Simulation summary

When V2O3 (vanadium trioxide) (P1, triclinic) is calculated with r2SCAN+U, the elastic stiffness constant C24 is -5.2 GPa, the elastic stiffness constant C25 is 1.4 GPa, the elastic stiffness constant C26 is 13.0 GPa, the elastic stiffness constant C34 is 11.8 GPa, the elastic stiffness constant C35 is 0.5 GPa and the elastic stiffness constant C36 is 6.5 GPa. We ran r2SCAN+rVV10 on Sc2BiSb (P63/mmc) and found that its elastic stiffness constant C11 is 109 GPa, its elastic stiffness constant C12 is 43.7 GPa, its elastic stiffness constant C13 is 51.1 GPa, its elastic stiffness constant C33 is 115 GPa and its elastic stiffness constant C44 is 59.0 GPa.